Within MS2, indium antimonide is found to have a zone-center transverse-optic mode frequency ω_TO of 172 cm^-1. In experiments on it, the zone-centre TO phonon is 184.7 cm⁻¹ (infrared reflectivity).